DFT results

compound & symmetry & case & theory & E_vac − E_CBM [eV] \\
\hline
ZnCoPdO₄ & Imma & (101) facet, top layer Co, then Zn, from the bulk band edges & HSE06 & 2.00 \\